Calculated properties

* glaserite NaK3S2O8, under biaxial strain of +2.4% in the (10-10) plane, other dimensions fixed: rSCAN (remark: doubtful) harmonic average of the effective mass of holes over crystal directions 4.812 m_0